Computed values

[PET-OMat-S (machine-learned potential)] tetragonal GaPd6Te (P4/mmm): bulk modulus K = 129 GPa
[r2SCAN] cubic NbPt2 (Fd-3m) (remark: doubtful: two programs disagree under PBEsol): bulk modulus K = 260 GPa